DFT results

the gas-phase dissociative ionization e⁻ + Ru(EtCp)(CO) → Ru(CO) + EtCp⁺ + 2 e⁻ was studied in r²SCAN-D4//ωB97X-D3(BJ) (remark: not checked against measurements; a ground state's spin is unsure), where its thermochemical onset at 0 K equals 11.27 eV. Within r²SCAN-D4//ωB97X-D3(BJ), the gas-phase dissociative ionization e⁻ + ZnH(iPr) → ZnH⁺ + iPr + 2 e⁻ (remark: not checked against measurements) is found to have a thermochemical onset at 0 K of 10.49 eV. Within PBE0-D3(BJ)//ωB97X-D3(BJ), the gas-phase dissociative electron attachment e⁻ + SO2F2 → SO2F⁻ + F (remark: not checked against measurements) is found to have a thermochemical onset at 0 K of 0.70 eV. electron-impact ion-pair formation from gas-phase (CF$_{3}$)$_{2}$CHOH yielding CF$_{3}$CHOH⁺ and CF$_{3}$⁻ (parent molecule: hexafluoroisopropanol) was studied in B2GP-PLYP-D3(BJ)//ωB97X-D3(BJ) (remark: not checked against measurements), where its thermochemical onset at 0 K equals 10.25 eV. the gas-phase dissociative electron attachment e⁻ + SiMe2Cl2 → SiMe2Cl + Cl⁻ was studied in B2GP-PLYP-D3(BJ)//ωB97X-D3(BJ) (remark: not checked against measurements), where its thermochemical onset at 0 K equals 1.36 eV. Within PBE0-D3(BJ)//ωB97X-D3(BJ), the reaction CF$_{3}$CH$_{2}$CH$_{3}$(g) + e⁻ → CF$_{3}$⁺(g) + C$_{2}$H$_{5}$(g) + 2e⁻ (parent molecule: 1,1,1-trifluoropropane) is found to have a thermochemical onset at 0 K of 13.20 eV. the gas-phase dissociative ionization e⁻ + Ge(SiH3)3 → Ge(SiH3)2⁺ + SiH3 + 2 e⁻ was studied in ωB97M-V//ωB97X-D3(BJ) (remark: not checked against measurements), where its thermochemical onset at 0 K equals 10.07 eV. the gas-phase dissociative ionization e⁻ + SnF4(PMe3) → SnF4⁺ + PMe3 + 2 e⁻ was studied in ωB97M-V//ωB97X-D3(BJ) (remark: not checked against measurements), where its thermochemical onset at 0 K equals 15.41 eV. the gas-phase dissociative ionization e⁻ + SiH3(CH2SiMe3) → SiH2(CH2SiMe3) + H⁺ + 2 e⁻ was studied in r²SCAN-D4//ωB97X-D3(BJ) (remark: not checked against measurements), where its thermochemical onset at 0 K equals 17.30 eV. the gas-phase dissociative ionization e⁻ + ZrHF3 → ZrHF2⁺ + F + 2 e⁻ was studied in PBE0-D3(BJ)//ωB97X-D3(BJ) (remark: not checked against measurements), where its thermochemical onset at 0 K equals 14.41 eV. the gas-phase dissociative electron attachment e⁻ + GaMe2(NSi2H6) → GaMe2 + NSi2H6⁻ was studied in PBE0-D3(BJ)//ωB97X-D3(BJ) (remark: not checked against measurements), where its thermochemical onset at 0 K equals 1.30 eV. Within r²SCAN-D4//ωB97X-D3(BJ), the gas-phase ion-pair formation e⁻ + TaF5(thf) → TaF5⁻ + THF⁺ + e⁻ (thf: tetrahydrofuran) (remark: not checked against measurements) is found to have a thermochemical onset at 0 K of 9.14 eV. the gas-phase ion-pair formation e⁻ + SiH2(OMe2) → SiH2⁻ + Me2O⁺ + e⁻ was studied in PBE0-D3(BJ)//ωB97X-D3(BJ) (remark: not checked against measurements), where its thermochemical onset at 0 K equals 9.22 eV. Within r²SCAN-D4//ωB97X-D3(BJ), the gas-phase dissociative electron attachment e⁻ + Mo(MeCp)(CO)2(NO) → Mo(MeCp)(CO)(NO)⁻ + CO (remark: not checked against measurements) is found to have a thermochemical onset at 0 K of 0.93 eV. Within PBE0-D3(BJ)//ωB97X-D3(BJ), the gas-phase dissociative electron attachment e⁻ + WFCl → WCl + F⁻ (remark: not checked against measurements; includes a large, rough spin-orbit shift; a ground state's spin is unsure) is found to have a thermochemical onset at 0 K of 2.42 eV. the gas-phase dissociative ionization e⁻ + AsH(CF3) → AsH + CF3⁺ + 2 e⁻ was studied in ωB97M-V//ωB97X-D3(BJ) (remark: not checked against measurements), where its thermochemical onset at 0 K equals 11.49 eV. the gas-phase dissociative ionization e⁻ + W(iPr)F5 → WF5⁺ + iPr + 2 e⁻ was studied in PBE0-D3(BJ)//ωB97X-D3(BJ) (remark: not checked against measurements), where its thermochemical onset at 0 K equals 10.82 eV. the gas-phase dissociative ionization e⁻ + CF3CF=CHF → CHF=CF + CF3⁺ + 2 e⁻ (parent molecule: (Z)-1,2,3,3,3-pentafluoropropene) was studied in CCSD(T)//ωB97X-D3(BJ), where its thermochemical onset at 0 K equals 13.76 eV. Within PBE0-D3(BJ)//ωB97X-D3(BJ), the gas-phase dissociative electron attachment e⁻ + SeO3 → SeO2⁻ + O (remark: not checked against measurements) is found to have a thermochemical onset at 0 K of 0.06 eV. Within PBE0-D3(BJ)//ωB97X-D3(BJ), the gas-phase dissociative electron attachment e⁻ + HfCl(OMe) → HfCl + OCH3⁻ (remark: not checked against measurements; the spin-orbit correction may lower a closed shell slightly too much) is found to have a thermochemical onset at 0 K of 3.78 eV. the gas-phase ion-pair formation e⁻ + Si(O)HMe → SiHMe⁺ + O⁻ + e⁻ was studied in r²SCAN-D4//ωB97X-D3(BJ) (remark: not checked against measurements), where its thermochemical onset at 0 K equals 13.22 eV. Within r²SCAN-D4//ωB97X-D3(BJ), the gas-phase EI fragmentation pathway PtI$_{4}$ + e⁻ → PtI$_{3}$ + I⁺ + 2e⁻ (remark: not checked against measurements; includes a large, rough spin-orbit shift) is found to have a thermochemical onset at 0 K of 11.75 eV. the formation of the Zr(NH$_{2}$)⁺/Cl⁻ ion pair in electron collisions with free ZrCl(NH$_{2}$) molecules was studied in r²SCAN-D4//ωB97X-D3(BJ) (remark: not checked against measurements; a ground state's spin is unsure), where its thermochemical onset at 0 K equals 7.72 eV. the gas-phase dissociative ionization e⁻ + InMe(NHtBu) → In(NHtBu)⁺ + CH3 + 2 e⁻ was studied in B2GP-PLYP-D3(BJ)//ωB97X-D3(BJ) (remark: not checked against measurements), where its thermochemical onset at 0 K equals 7.83 eV. Within B2GP-PLYP-D3(BJ)//ωB97X-D3(BJ), the gas-phase dissociative ionization e⁻ + Ta(NtBu)Br2 → Ta(NtBu)Br⁺ + Br + 2 e⁻ (remark: not checked against measurements) is found to have a thermochemical onset at 0 K of 11.44 eV. Within ωB97M-V//ωB97X-D3(BJ), the gas-phase dissociative electron attachment e⁻ + AsH2(SiMe3) → AsH2⁻ + SiMe3 (remark: not checked against measurements) is found to have a thermochemical onset at 0 K of 1.80 eV. the gas-phase dissociative electron attachment e⁻ + PhOMe → Ph + OCH3⁻ (parent molecule: anisole) was studied in CCSD(T)//ωB97X-D3(BJ) (remark: not checked against measurements), where its thermochemical onset at 0 K equals 2.79 eV. Within r²SCAN-D4//ωB97X-D3(BJ), the Cl-loss channel forming SnBr$_{3}$⁻ in DEA to gaseous SnClBr$_{3}$ (remark: not checked against measurements) is found to have a thermochemical onset at 0 K of -0.51 eV. Within r²SCAN-D4//ωB97X-D3(BJ), the gas-phase dissociative ionization e⁻ + SnMe(OH)3 → SnMe(OH)2⁺ + OH + 2 e⁻ (remark: not checked against measurements) is found to have a thermochemical onset at 0 K of 11.03 eV. Within ωB97M-V//ωB97X-D3(BJ), the gas-phase dissociative ionization e⁻ + MoMeF4 → MoMeF3⁺ + F + 2 e⁻ (remark: not checked against measurements) is found to have a thermochemical onset at 0 K of 12.86 eV. the gas-phase dissociative ionization e⁻ + Nb(NtBu)Cl3 → NbCl3⁺ + NtBu + 2 e⁻ was studied in B2GP-PLYP-D3(BJ)//ωB97X-D3(BJ) (remark: not checked against measurements), where its thermochemical onset at 0 K equals 14.04 eV. Within B2GP-PLYP-D3(BJ)//ωB97X-D3(BJ), the gas-phase dissociative ionization e⁻ + Hf(OMe)4(NCMe) → Hf(OMe)3(NCMe) + OCH3⁺ (rearranged) + 2 e⁻ (NCMe: acetonitrile) (remark: not checked against measurements) is found to have a thermochemical onset at 0 K of 11.56 eV.